| Formula | Case | Theory | Remark | Result |
|---|---|---|---|---|
| a-HfO₂ with an OH site density of 6.7 sites/nm² | reaction C5H9O2* + H2O → tBuCOOH + OH* at a full inhibitor layer of pivalic acid (bound by tBuCOOH + OH* → C5H9O2* + H2O; 3.3 per nm²), 1.19 nm² cell | ωB97M-V//r2SCAN+rVV10 | r2SCAN+rVV10 missed its lab check on layers' densities and losses; one patch of a glass that a learned potential made | energy of the adsorbed products relative to the separated reactants -0.11 eV; overall energy change of reaction from isolated reactants to isolated products 0.94 eV; E_des of the gaseous product 1.05 eV |
| (111)-oriented TiN terminated by a full monolayer of fluorine instead of the next plane of nitrogen | reaction F* + Hf(NMe2)4 → NMe2* + HfF(NMe2)3 (Hf(NMe2)4 = tetrakis(dimethylamido)hafnium), 0.93 nm² cell | rev-vdW-DF2//r2SCAN+rVV10 | not checked against measurements; the product isn't quite the equation's | overall energy change of reaction from isolated reactants to isolated products 0.56 eV |
| bare (110) face of tungsten | reaction C4H10N* + H2 → BuNH2 + H* at a full inhibitor layer of butylamine (bound by BuNH2 → C4H10N* + ½ H2; 6.1 per nm²), 1.48 nm² cell | r2SCAN+rVV10 | this method missed its lab check on layers' densities and losses | energy of the adsorbed products relative to the separated reactants 0.17 eV; overall energy change of reaction from isolated reactants to isolated products 0.48 eV; E_des of the gaseous product 0.30 eV |
| a-SiO₂ with an OH site density of 4.1 sites/nm² | reaction [C7H5O2]* + MoO2Cl2 → Cl* + [C7H5O2]MoO2Cl at a full inhibitor layer of benzoic acid (bound by PhCOOH + OH* → C7H5O2* + H2O; 3.4 per nm²), 1.45 nm² cell | optB88-vdW//r2SCAN+rVV10 | not checked against measurements; one patch of a glass that a learned potential made; the slab has a lower form | overall energy change of reaction from isolated reactants to isolated products 0.91 eV |